{"compound": "InBP2", "space_group": "R3m, No. 160", "system": "(11-20) surface plane, slab thickness = 9.1 Å", "method": "PBEsol", "theoretical energy band gap [eV]": 0.24}
{"compound": "fluorite-type CoSi2", "space_group": "Fm-3m, No. 225", "system": "As-on-Si substitution (As_Si), substituted fraction x = 1/16", "method": "PBEsol", "substitution energy E_sub [eV]": 0.80}
{"compound": "tin titanium oxide (SnTiO4)", "space_group": "P312, No. 149", "method": "SevenNet-0 (machine-learned potential)", "V/N [Å3/atom]": 25.7}
{"compound": "α-Zr", "space_group": "P63/mmc, No. 194", "system": "(0001) surface plane, slab thickness = 12.9 Å", "method": "PBEsol", "near-Fermi-level density of states (DOS, window half-width ≈ 0.2 eV) [states/eV per atom]": 1.240}
{"compound": "hafnium zirconium titanium silicide (HfZr2TiSi4)", "space_group": "Pm, No. 6", "system": "Mo-on-Zr substitution (Mo_Zr) (site 1 of 2), substituted fraction x = 1/8", "method": "PBE", "substitution energy E_sub [eV]": 1.51}
{"compound": "chalcopyrite MgGeP2", "method": "revPBE+D3(BJ)", "V/N [Å3/atom]": 21.5}
{"compound": "LiFeP", "space_group": "P4/nmm", "system": "Cu substituting for Li, 25% Cu", "method": "vdW-DF-cx", "near-Fermi-level density of states (DOS, window half-width ≈ 0.4 eV) [states/eV per atom]": 0.590}
{"compound": "ordered Al1.5In0.5S3", "space_group": "R3, No. 146", "method": "PBEsol", "static dielectric constant": 16.5}